Calculated properties

| crystal | symmetry | system | functional | remark | result |
|---|---|---|---|---|---|
| H-terminated Si(111) (one H per top Si atom) with 5.2 HCl per nm² adsorbed | - | reaction HCl(g) → HCl(surface, split or whole), 1.15 nm² surface cell | RPA@PBEsol//r²SCAN+rVV10 | r2SCAN+rVV10 missed its lab check on metals; a rebuilt layer, which a real surface needn't reach | mean reaction energy (from zero up to this coverage) -0.58 eV |
| SiO2/Si3N4 (model 2) | - | N atom (bonded to 1 N at 1.55 Å and 2 Si at 1.69 to 1.78 Å; 0.0 Å from the defect's centre; 5.3 Å into the amorphous Si3N4 from the interface) at an N dangling bond (backed by two Si) (charge +1; 5.3 Å into the amorphous Si3N4 from the interface) in a stack | HSE06 ΔSCF | atoms' shifts narrowly missed their lab check; one small model of the interface | core-level N 1s binding-energy shift (relative to the same atom without the defect) 2.12 eV |
| single Mo atom adsorbed on a pseudomorphic Cu bilayer on Rh(111) | - | - | PBEsol | the same calculation in r2SCAN+rVV10 missed its lab check on metal adatoms; the adatom is metastable, as it's lower once it enters or rearranges the surface; functionals disagree on its spin; the added element's arrangement is assumed | adsorption energy from the free atom (negative if bound) -2.989 eV |
| P-for-Al substitution at the Σ9 (221)[1-10] STGB of CsCl-type RuAl | - | 1 solute atom per 0.80 nm² | PBEsol | not checked against measurements | Rice-Wang change in the work of separation per solute atom (negative if embrittling) (solute at its most stable site on either fracture surface) -0.15 eV |
| LuPt2Si | Pnma | r²SCAN geometry, cell setting with c < b < a | LAK | - | mean Fermi velocity 4.65 ×10⁵ m/s |
| amorphous Ta2O5 with 4.7 OH per nm² | - | reaction Ru(EtCp)2 → Ru(EtCp)* + EtCp* (Ru(EtCp)2 = bis(ethylcyclopentadienyl)ruthenium), 1.27 nm² cell, gas at 10 Pa | transition-state theory on HSE06-D3(BJ)//r²SCAN+rVV10 | r2SCAN+rVV10 missed its lab check on sticking probabilities; a lower path may exist; one patch of a glass that a learned potential made; the slab has a lower form; with estimated vibrations | log10 of the rate constant of the reaction from the adsorbed state in s⁻¹ (250 °C) -19.2 |
| one Na atom on free-standing monolayer 1T-TiS2 with two S vacancies, one in each face and as close as they can be | - | - | HSE06+rVV10 on r²SCAN+rVV10 geometries | not checked against measurements; the empty opening is metastable; assumes that the spin changes freely | barrier to pass through the sheet from where it lands 1.92 eV |
| (2×1) phase of Cl-covered Ge(001) | - | neutral Si atom on Ge's site, 1.28 nm² surface cell | r²SCAN+rVV10 | - | mean length of the Si atom's bonds to the host (in the top atomic layer) 2.42 Å; mean length of the Si atom's bonds to the host (in the second atomic layer) 2.41 Å; mean length of the Si atom's bonds to the host (in the third atomic layer (between the dimer rows)) 2.42 Å; mean length of the Si atom's bonds to the host (in the third atomic layer (under a dimer row)) 2.40 Å; mean length of the Si atom's bonds to the host (in the fourth atomic layer (between the dimer rows)) 2.43 Å; mean length of the Si atom's bonds to the host (in the fourth atomic layer (under a dimer row)) 2.39 Å |